DFT results

We ran r2SCAN on an O atom (bonded to 2 In and 1 Ga; 2.66 Å from the defect) at interstitial H (charge -1; as H on metal; nearest metals Ga at 1.6 Å, In at 2.5 Å, In at 2.8 Å, In at 3.0 Å and Ga at 3.2 Å) in amorphous InGaO_x (In/Ga = 2/1) (remark: such values missed their lab check; a learned potential made the glass; usually not the lowest form at this charge) and found that its ¹⁷O C_Q is 6.10 MHz and its electric-field-gradient (EFG) asymmetry η is 0.36.
When an O atom (bonded to 1 In and 2 Ga at 1.88 to 2.11 Å) in amorphous InGaO_x (In/Ga = 1/2) (quenched sample no. 5, free of defects) is calculated with HSE06 on r2SCAN geometries (remark: such values missed their lab check; a learned potential made the glass), the ¹⁷O C_Q is 4.59 MHz.